Calculated properties

low-density amorphous InGaZnO4 (5.24 g/cm³), O atom (bonded to 1 In and 2 Ga at 1.82 to 2.14 Å), undefected host, quenched structure no. 1 | r²SCAN with semicore states (remark: such values missed their lab check; a learned potential made the glass) | quadrupole coupling C_Q of ¹⁷O 5.13 MHz